EV93 run on Fr3IrF6 (Fm-3m), neutral F vacancy, 30-atom cell finished: net spin magnetisation per cell = 1.064 μB
r2SCAN run on Ba₂In₂Bi₂P(010) (C2/m, no. 12), film thickness 10.8 Å finished: γ_surf = 0.6 J m-2
PBEsol run on SrMg₂Au (Cmcm, no. 63), K_Sr center, 1-in-8 replacement finished: ΔE_sub = 1.2 eV
vdW-DF3-opt1 run on TiSn₃S₄Te₄ (Cm, no. 8), Cl_Te center (site 1 of 3), 1-in-8 replacement (remark: doubtful: it includes the strain energy of another functional's geometry) finished: ΔE_sub = -1.6 eV
HSE06 run on BaPbMgN₆Ge₆O₆ (R3, no. 146) finished: Ba₂MgN₆Ge₆O₆–Pb₂MgN₆Ge₆O₆ mixing energy (R3̄ endmembers as reference) = 3.962 meV per atom
PBEsol run on Fe₂B(100) (I4/mcm, no. 140), film thickness 5.0 Å finished: net spin moment = 1.3 μB per atom
PBEsol+SOC run on VFeNiZn3 (I4/mmm) (remark: doubtful) finished: net spin moment = 0.4 μB per atom
HISS run on ZnNi2Se4 (I41/amd), neutral Zn-on-Ni antisite, 28-atom cell finished: N(E) within ~0.4 eV of E_F = 0.389 states/eV per atom